Calculated properties

HfNb2Sb in Cmcm, Sn substitutional on Sb (Sn_{Sb}), with 25% tin by r²SCAN => average DOS within approximately ±0.4 eV of the Fermi level 0.674 states/eV per atom
TaFeAs in Pnma, vanadium substitutional on Ta, 1 out of 8 by N12 => average DOS within approximately ±0.4 eV of the Fermi level 0.644 states/eV per atom
PdSn4 in C2/m, Au substitutional on Pd (Au_{Pd}), 1 out of 6 by r²SCAN => average DOS within approximately ±0.4 eV of the Fermi level 0.422 states/eV per atom
La2AuCu4Si3 in C222, Sb substitutional on Si (Sb_{Si}) (4-fold site), 1 out of 9 by HSE06 => average DOS within approximately ±0.4 eV of the Fermi level 0.326 states/eV per atom
Ta2Mo2CN3 in P3m1, neutral vacant Mo site (Va_{Mo}) (next to 6 N), 32-atom supercell by r²SCAN => average DOS within approximately ±0.4 eV of the Fermi level 0.274 states/eV per atom
TiIrGe in P-6m2, Ga substitutional on Ge (Ga_{Ge}), 1 out of 12 by HSE06 => average DOS within approximately ±0.4 eV of the Fermi level 0.478 states/eV per atom
Mg2Ir5AlB2 in P4/mbm, neutral Mg-on-Al antisite defect (Mg_{Al}), 40-atom supercell by vdW-DF3-opt1 => average DOS within approximately ±0.4 eV of the Fermi level 0.326 states/eV per atom
Sr2Au4ZnGe3 in P-4m2, neutral vacant Ge site (Va_{Ge}) (4-fold site), 30-atom supercell by HSE06 => average DOS within approximately ±0.4 eV of the Fermi level 0.355 states/eV per atom
ScPt6Zn in P4/mmm, Hg substitutional on Zn (Hg_{Zn}), 1 out of 4 by v2-sregTM => average DOS within approximately ±0.4 eV of the Fermi level 0.705 states/eV per atom
Nb3Au in Pm-3n, As substituting for Nb, 1 in 24 by r2SCAN+SOC => average DOS within approximately ±0.4 eV of the Fermi level 1.002 states/eV per atom
Pd5Ag2 in C2/c by vdW-DF-cx => average DOS within approximately ±0.4 eV of the Fermi level 1.342 states/eV per atom
211 MAX phase Ta2AlC, Sb substitutional on Al (Sb_{Al}), 1 out of 8 by r2SCAN+SOC => average DOS within approximately ±0.4 eV of the Fermi level 0.361 states/eV per atom
Ta2Mo2CN in P-3m1, O substitutional on C (O_{C}), 1 out of 4 by vdW-DF3-opt1 => average DOS within approximately ±0.4 eV of the Fermi level 0.613 states/eV per atom
famatinite Cu3SbS4 in I-42m, Na substitutional on Cu (Na_{Cu}) (site 1 of 2), 1 out of 12 by HSE06 => average DOS within approximately ±0.4 eV of the Fermi level 0.025 states/eV per atom
CaRhGe2 in C2/m, neutral Ge-on-Rh antisite defect (Ge_{Rh}), 32-atom supercell by GGA-PBEsol => average DOS within approximately ±0.4 eV of the Fermi level 0.407 states/eV per atom
CaRu2P2 in I4/mmm, K substitutional on Ca (K_{Ca}), 1 out of 5 by GGA-PBEsol => average DOS within approximately ±0.4 eV of the Fermi level 0.321 states/eV per atom
CaMg5Pt6 in Cmmm by GGA-PBEsol => average DOS within approximately ±0.4 eV of the Fermi level 0.240 states/eV per atom, Hill shear modulus 57.14 GPa, E_VRH 148.8 GPa, Hill-averaged Poisson ratio 0.302, longitudinal wave speed c_L in a polycrystal 4.190 km s⁻¹, transverse elastic wave velocity in the polycrystal 2.232 km s⁻¹
Sc3As2 in Pnma, neutral vacant As site (Va_{As}) (8-fold site), 40-atom supercell by r²SCAN => average DOS within approximately ±0.4 eV of the Fermi level 0.771 states/eV per atom
Ca2LaN2 in R-3m, neutral La-on-Ca antisite defect (La_{Ca}), 35-atom supercell by HSE06+D3(BJ) => average DOS within approximately ±0.4 eV of the Fermi level 0.161 states/eV per atom
HfZrMoZn in P4mm, neutral Zr-on-Zn antisite, 32-atom cell by HISS => average DOS within approximately ±0.4 eV of the Fermi level 0.667 states/eV per atom
ScMnAl in Imma, neutral Sc-on-Mn antisite, 36-atom cell by HSE06 => average DOS within approximately ±0.4 eV of the Fermi level 0.598 states/eV per atom, DOS spin polarization near E_F -33.29 %, total magnetization of the cell 34.67 Bohr magnetons, maximum atom-resolved spin moment 3.749 Bohr magnetons
Hf4TaSe10 in P-1, Ti substituting for Hf (site 1 of 2), 1 in 8 by rVV10 => average DOS within approximately ±0.4 eV of the Fermi level 0.340 states/eV per atom
PdNi3Au3In3 in P3m1, neutral vacant Au site (Va_{Au}) (next to 3 Au, 3 In and 5 Ni), 30-atom supercell by r2SCAN+rVV10 => average DOS within approximately ±0.4 eV of the Fermi level 0.564 states/eV per atom
Sc2Ru3Ni in R-3m by GGA-PBEsol => average DOS within approximately ±0.4 eV of the Fermi level 0.841 states/eV per atom